Simulation summary

Crystal, System, Functional, Remark, Result
pristine AlN(10-10), "surface Al atom (bonded to 3 N, and to N of the adsorbate; level with the adsorbate-free surface's top heavy atom; one of 2 alike) beside reacted SiMe2(NMe2)2 (split into C4H12NSi (on Al and N) and C2H6N (on Al)), adsorbed at a surface density of 1.08 × 10¹⁴ per cm²", r2SCAN+rVV10, other products may be lower, shortest Al–N bond 1.78 Å; d_max(Al–N) 1.88 Å; substrate–adsorbate bond distance d(Al–N) 2.00 Å
β-Si3N4(0001) with 6.0 NH2 and 6.0 NH per nm², "Al atom (bonded to 3 N, and to N of the surface) of intact adsorbed Al(NMe2)3, coverage 0.67 per nm²", r2SCAN+rVV10, -, shortest Al–N bond 1.83 Å; d_max(Al–N) 1.85 Å; distance from adsorbate Al to the bonded surface N atom 2.00 Å; z − z(top heavy atom of the adsorbate-free surface) 2.0 Å